{"compound": "NbRuRhZn", "space_group": "F4̄3m", "method": "r²SCAN", "single-crystal elastic constant C11 [GPa]": 343, "single-crystal elastic constant C12 [GPa]": 181, "single-crystal elastic constant C44 [GPa]": 115}